neodymium disulfide (NdS2) (P21/c, No. 14) was studied in DFT (r2SCAN), where its elastic tensor component C11 equals 159 GPa, its elastic tensor component C12 equals 57.9 GPa, its elastic tensor component C13 equals 45.7 GPa, its elastic tensor component C22 equals 129 GPa, its elastic tensor component C23 equals 49.5 GPa and its elastic tensor component C33 equals 133 GPa.
Within DFT (r2SCAN), Sr3Y3ScS8 (R-3m) is found to have an elastic tensor component C11 of 122 GPa, an elastic tensor component C12 of 33.7 GPa, an elastic tensor component C13 of 43.4 GPa, an elastic tensor component C33 of 107 GPa, an elastic tensor component C44 of 50.9 GPa and an elastic tensor component C14 of -17.1 GPa.